Calculated properties

At the Boltzmann equation in r2SCAN level, SnVO4 [Cmmm] (remark: without scattering by spins) shows a ratio of the lattice thermal conductivity in r2SCAN at 300 K in the best direction to that in the worst of 1.88, a lattice thermal conductivity in r2SCAN at 300 K in the worst direction of 12.56 W/(m K) and a mean lattice thermal conductivity at 300 K by the Boltzmann equation in r2SCAN of 18.36 W/(m K). According to Boltzmann equation in r2SCAN, Zr3AuO [Cmcm] (remark: without scattering by electrons; metallic, and in good metals electrons carry most of the heat; the lattice part leaves out scattering by electrons, so may be too high) has a ratio of the lattice thermal conductivity in r2SCAN at 300 K in the best direction to that in the worst of 1.49, a lattice thermal conductivity in r2SCAN at 300 K in the worst direction of 3.55 W/(m K) and a mean lattice thermal conductivity at 300 K by the Boltzmann equation in r2SCAN of 4.32 W/(m K). At the Boltzmann equation in r2SCAN level, YFeSbO6 [C2] (remark: without scattering by spins) shows a ratio of the lattice thermal conductivity in r2SCAN at 300 K in the best direction to that in the worst of 1.31, a lattice thermal conductivity in r2SCAN at 300 K in the worst direction of 6.72 W/(m K) and a mean lattice thermal conductivity at 300 K by the Boltzmann equation in r2SCAN of 7.90 W/(m K).